Simulation summary

[r2SCAN with HSE06 band edges] trigonal YOF, As interstitial (Asᵢ), optimal growth conditions for doping, As at 0 eV on a chemical-potential scale where the pure element is 0 (remark: a lower state may be missing; the guest may have taken a host atom's site; not checked against measurements): defect formation energy of the -3 charge state for E_F at the valence band edge = 19.30 eV
[r2SCAN+rVV10 with HSE06 band edges] 2H-WS₂, Bi substitutional on W (Bi_W), best-case growth conditions for incorporation, μ_Bi = -1.13 eV and μ_W = -2.74 eV with the elemental standard states as zero (remark: not converged with the cell's size; a lower state may be missing; not checked against measurements): defect formation energy of the -1 charge state for E_F at the valence band edge = 5.18 eV, formation energy with the Fermi level at midgap = 4.39 eV
[HSE06] zinc-blende GaP (space group F4̄3m), As interstitial (Asᵢ), chemical potentials referenced to the elemental phases (remark: a lower state may be missing; the guest may have taken a host atom's site; not checked against measurements): defect formation energy of the +3 charge state for E_F at the valence band edge = 3.28 eV, defect formation energy of the +1 charge state for E_F at the valence band edge = 3.48 eV
[r2SCAN with HSE06 band edges] orthorhombic Ta₃N₅, Br substitutional on N (Br_N), site 8f (3 Ta, ⟨d⟩ = 2.01 Å), Δμ(Br) = -1.08 eV, Δμ(N) = -1.02 eV (remark: not converged with the cell's size; not checked against measurements): defect formation energy of the +2 charge state for E_F at the valence band edge = -1.04 eV, formation energy with the Fermi level at midgap = 1.23 eV
[r2SCAN with HSE06 band edges] GeSi₃ (space group P4̄m2), Mn interstitial (Mnᵢ), ordered phase of the alloy, optimal growth conditions for incorporation, Mn chemical potential -0.83 eV relative to its elemental reference (remark: a lower state may be missing; not converged with the cell's size; not checked against measurements): defect formation energy of the -1 charge state for E_F at the valence band edge = 3.71 eV
[r2SCAN with HSE06 band edges] C (space group Fd3̄m), B interstitial (Bᵢ), optimal growth conditions for doping, B at -0.19 eV on a chemical-potential scale where the pure element is 0 (remark: a lower state may be missing; the guest may have taken a host atom's site; not checked against measurements): defect formation energy of the 0 charge state for E_F at the valence band edge = 10.98 eV, defect formation energy of the -2 charge state for E_F at the valence band edge = 18.61 eV
[HSE06] 2H-MoTe₂, P interstitial (Pᵢ), chemical potentials referenced to the elemental phases (remark: a lower state may be missing; not converged with the cell's size; not checked against measurements): defect formation energy of the 0 charge state for E_F at the valence band edge = 1.10 eV
[r2SCAN with HSE06 band edges] B-Nb₂O₅, S substitutional on O (S_O), 2-coordinate 8f site with Nb neighbors at d_mean = 1.94 Å, in the growth limit that most favors the defect, μ_S = -0.15 eV and μ_O = -2.71 eV taking the pure elements as zero (remark: not checked against measurements): defect formation energy of the +5 charge state for E_F at the valence band edge = -10.56 eV, defect formation energy of the +4 charge state for E_F at the valence band edge = -8.47 eV, defect formation energy of the +3 charge state for E_F at the valence band edge = -5.33 eV, defect formation energy of the +2 charge state for E_F at the valence band edge = -3.34 eV, defect formation energy of the +1 charge state for E_F at the valence band edge = -0.42 eV, defect formation energy of the 0 charge state for E_F at the valence band edge = 1.71 eV
[r2SCAN with HSE06 band edges] Pb2ZrTiO6 (space group R3m), Mo on Zr's site, in the growth that favours it most, with chemical potentials relative to the elements of -1.9 eV for Mo and -6.26 eV for Zr (remark: not checked against measurements): defect formation energy of the +2 charge state for E_F at the valence band edge = -4.18 eV, defect formation energy of the +1 charge state for E_F at the valence band edge = -1.75 eV, defect formation energy of the 0 charge state for E_F at the valence band edge = 0.87 eV, defect formation energy of the -1 charge state for E_F at the valence band edge = 3.52 eV, formation energy with the Fermi level at midgap = -0.30 eV
[r2SCAN with HSE06 band edges] alpha-quartz GeO₂, As substitutional on O (As_O), best-case growth conditions for incorporation, μ_As = -0.07 eV and μ_O = -2.62 eV with the elemental standard states as zero (remark: not checked against measurements): defect formation energy of the +2 charge state for E_F at the valence band edge = -2.51 eV, defect formation energy of the +1 charge state for E_F at the valence band edge = -0.69 eV, defect formation energy of the 0 charge state for E_F at the valence band edge = 2.43 eV, defect formation energy of the -1 charge state for E_F at the valence band edge = 6.80 eV, formation energy with the Fermi level at midgap = 2.05 eV
[r2SCAN with HSE06 band edges] ZrO2 (space group Pca21), interstitial Li, in the growth that favours it most, with chemical potentials relative to the elements of -0.6 eV for Li (remark: a lower state may be missing; not checked against measurements): defect formation energy of the +1 charge state for E_F at the valence band edge = -2.83 eV, formation energy with the Fermi level at midgap = -0.08 eV
[r2SCAN with HSE06 band edges] wurtzite InN (space group P63mc), La on In's site, with chemical potentials relative to the elements of -2.83 eV for La and 0 eV for In (remark: an unsure finite-size correction; not checked against measurements): defect formation energy of the 0 charge state for E_F at the valence band edge = 0.55 eV, formation energy with the Fermi level at midgap = 0.55 eV
[r2SCAN with HSE06 band edges] tetragonal PbTiO₃, Ge substitutional on Ti (Ge_Ti), best-case growth conditions for incorporation, μ_Ge = -0.16 eV and μ_Ti = -4.66 eV with the elemental standard states as zero (remark: not checked against measurements): defect formation energy of the 0 charge state for E_F at the valence band edge = 0.52 eV, formation energy with the Fermi level at midgap = 0.52 eV
[r2SCAN+rVV10 with HSE06 band edges + a hydrogenic model with r2SCAN's band mass] ZB InAs, K interstitial (Kᵢ), optimal growth conditions for doping, K at -0.99 eV on a chemical-potential scale where the pure element is 0 (remark: a lower state may be missing; not checked against measurements): defect formation energy of the 0 charge state for E_F at the valence band edge = 1.67 eV
[r2SCAN+rVV10 with HSE06 band edges] cubic AlSb, Sn substitutional on Al (Sn_Al), best-case growth conditions for incorporation, μ_Sn = -0.01 eV and μ_Al = -0.48 eV with the elemental standard states as zero (remark: not checked against measurements): defect formation energy of the +1 charge state for E_F at the valence band edge = -0.48 eV, defect formation energy of the -1 charge state for E_F at the valence band edge = 2.62 eV, formation energy with the Fermi level at midgap = 0.40 eV
[r2SCAN with HSE06 band edges] rhombohedral LiNbO₃ (space group R3c), Zr substitutional on Nb (Zr_Nb), best-case growth conditions for incorporation, μ_Zr = -9.04 eV and μ_Nb = -7.72 eV with the elemental standard states as zero (remark: not checked against measurements): defect formation energy of the +3 charge state for E_F at the valence band edge = -1.11 eV, defect formation energy of the +2 charge state for E_F at the valence band edge = 0.06 eV, defect formation energy of the +1 charge state for E_F at the valence band edge = 1.29 eV, defect formation energy of the -1 charge state for E_F at the valence band edge = 3.26 eV, formation energy with the Fermi level at midgap = 0.74 eV
[r2SCAN with HSE06 band edges] ScAl₇N₈ (space group Cm), Ti substitutional on Al (Ti_Al), ordered alloy, lattice site 2a, coordination shell N ×4 at avg. 1.91 Å, best-case growth for forming this defect, Δμ(Ti) = -1.01 eV, Δμ(Al) = -0.31 eV w.r.t. the pure elements (remark: the host itself is unstable; the chemical potentials are unsure; not checked against measurements): defect formation energy of the +1 charge state for E_F at the valence band edge = -2.04 eV, defect formation energy of the 0 charge state for E_F at the valence band edge = 1.72 eV, defect formation energy of the -1 charge state for E_F at the valence band edge = 6.44 eV, defect formation energy of the -2 charge state for E_F at the valence band edge = 11.96 eV, formation energy with the Fermi level at midgap = 0.63 eV
[HSE06] Si2ON2 (space group Cmc21), B on O's site, with the pure elements as reservoirs (remark: not checked against measurements): defect formation energy of the -2 charge state for E_F at the valence band edge = 17.81 eV
[r2SCAN+rVV10 with HSE06 band edges] 3R-MoS2 (space group R3m), B on Mo's site, in the growth that favours it most, with chemical potentials relative to the elements of -0.75 eV for B and -2.38 eV for Mo (remark: an unsure finite-size correction; not checked against measurements): defect formation energy of the -3 charge state for E_F at the valence band edge = 6.69 eV
[HSE06] α-Si₃N₄, Cr substitutional on Si (Cr_Si), at the 6c position, 4 × N at ⟨d⟩ = 1.74 Å, Δμ = 0 for every species exchanged, relative to its elemental phase (remark: a lower state may be missing; a hybrid suits this metal reservoir poorly; not checked against measurements): defect formation energy of the -2 charge state for E_F at the valence band edge = 10.22 eV
[r2SCAN with HSE06 band edges] monoclinic Ga₂O₃, Cl interstitial (Clᵢ), optimal growth conditions for doping, Cl at -1.2 eV on a chemical-potential scale where the pure element is 0 (remark: a lower state may be missing; not checked against measurements): defect formation energy of the +1 charge state for E_F at the valence band edge = 3.03 eV, defect formation energy of the 0 charge state for E_F at the valence band edge = 6.15 eV, defect formation energy of the -1 charge state for E_F at the valence band edge = 8.61 eV, formation energy with the Fermi level at midgap = 5.12 eV
[HSE06] zircon-type HfSiO₄, As substitutional on Hf (As_Hf), chemical potentials referenced to the elemental phases (remark: a hybrid suits this metal reservoir poorly; not checked against measurements): defect formation energy of the -3 charge state for E_F at the valence band edge = 25.91 eV
[r2SCAN with HSE06 band edges] wurtzite AlN (space group P63mc), interstitial Si, in the growth that favours it most, with chemical potentials relative to the elements of 0 eV for Si (remark: a lower state may be missing; not checked against measurements): defect formation energy of the +1 charge state for E_F at the valence band edge = 6.40 eV, defect formation energy of the 0 charge state for E_F at the valence band edge = 9.82 eV, defect formation energy of the -1 charge state for E_F at the valence band edge = 13.86 eV, defect formation energy of the -2 charge state for E_F at the valence band edge = 18.64 eV, defect formation energy of the -3 charge state for E_F at the valence band edge = 25.00 eV
[r2SCAN+rVV10 with HSE06 band edges] hexagonal BN, O interstitial (Oᵢ), optimal growth conditions for doping, O at -3.11 eV on a chemical-potential scale where the pure element is 0 (remark: a lower state may be missing; not checked against measurements): defect formation energy of the 0 charge state for E_F at the valence band edge = 4.76 eV, defect formation energy of the -1 charge state for E_F at the valence band edge = 7.12 eV, defect formation energy of the -2 charge state for E_F at the valence band edge = 9.96 eV, formation energy with the Fermi level at midgap = 4.37 eV
[r2SCAN+rVV10 with HSE06 band edges] 1T-HfS2 (space group P-3m1), Zr on Hf's site, in the growth that favours it most, with chemical potentials relative to the elements of -4.66 eV for Zr and -4.68 eV for Hf (remark: not checked against measurements): defect formation energy of the 0 charge state for E_F at the valence band edge = 0.01 eV, formation energy with the Fermi level at midgap = 0.01 eV
[r2SCAN with HSE06 band edges] CaF2 (space group Fm-3m), interstitial O, in the growth that favours it most, with chemical potentials relative to the elements of -1.1 eV for O (remark: a lower state may be missing; the guest may have taken a host atom's site; not checked against measurements): defect formation energy of the -1 charge state for E_F at the valence band edge = 8.12 eV, defect formation energy of the -2 charge state for E_F at the valence band edge = 13.18 eV, formation energy with the Fermi level at midgap = 3.40 eV
[r2SCAN with HSE06 band edges] 4H-SiC (space group P63mc), Li on C's site, on the 2a site with 4 Si neighbours at a mean 1.89 Å, in the growth that favours it most, with chemical potentials relative to the elements of -0.42 eV for Li and -0.59 eV for C (remark: not checked against measurements): defect formation energy of the +2 charge state for E_F at the valence band edge = 2.66 eV, defect formation energy of the +1 charge state for E_F at the valence band edge = 4.27 eV, defect formation energy of the 0 charge state for E_F at the valence band edge = 6.35 eV, defect formation energy of the -1 charge state for E_F at the valence band edge = 8.62 eV, defect formation energy of the -2 charge state for E_F at the valence band edge = 12.35 eV, formation energy with the Fermi level at midgap = 5.80 eV
[r2SCAN with HSE06 band edges] cubic perovskite SrTiO₃, Ru substitutional on Sr (Ru_Sr), best-case growth conditions for incorporation, μ_Ru = 0 eV and μ_Sr = -5.46 eV with the elemental standard states as zero (remark: not checked against measurements): defect formation energy of the +4 charge state for E_F at the valence band edge = -3.95 eV, defect formation energy of the +3 charge state for E_F at the valence band edge = -3.07 eV, defect formation energy of the +2 charge state for E_F at the valence band edge = -1.96 eV, defect formation energy of the +1 charge state for E_F at the valence band edge = -0.14 eV, defect formation energy of the 0 charge state for E_F at the valence band edge = 2.14 eV, defect formation energy of the -1 charge state for E_F at the valence band edge = 5.42 eV
[r2SCAN with HSE06 band edges + a hydrogenic model with r2SCAN's band mass] diamond-cubic Ge (space group Fd-3m), interstitial N, in the growth that favours it most, with chemical potentials relative to the elements of -1.03 eV for N (remark: an unsure finite-size correction; a lower state may be missing; not checked against measurements): defect formation energy of the 0 charge state for E_F at the valence band edge = 4.07 eV
[r2SCAN+rVV10 with HSE06 band edges] 2H-WSe2 (space group P63/mmc), Ge on W's site, in the growth that favours it most, with chemical potentials relative to the elements of -0.07 eV for Ge and -1.01 eV for W (remark: the defect may not keep this charge in a larger cell; not checked against measurements): defect formation energy of the +2 charge state for E_F at the valence band edge = 3.72 eV, defect formation energy of the -3 charge state for E_F at the valence band edge = 6.92 eV
[r2SCAN+rVV10 with HSE06 band edges] α-SnO (space group P4/nmm), C substitutional on Sn (C_Sn), best-case growth conditions for incorporation, μ_C = 0 eV and μ_Sn = 0 eV with the elemental standard states as zero (remark: an unsure finite-size correction; not checked against measurements): defect formation energy of the +2 charge state for E_F at the valence band edge = 5.01 eV, defect formation energy of the 0 charge state for E_F at the valence band edge = 4.26 eV, formation energy with the Fermi level at midgap = 4.26 eV
[r2SCAN with HSE06 band edges + a polaron self-interaction correction] MgAl₂O₄ spinel, Li substitutional on Mg (Li_Mg), best-case growth conditions for incorporation, μ_Li = -2.97 eV and μ_Mg = -4.97 eV with the elemental standard states as zero (remark: not checked against measurements): defect formation energy of the 0 charge state for E_F at the valence band edge = 1.63 eV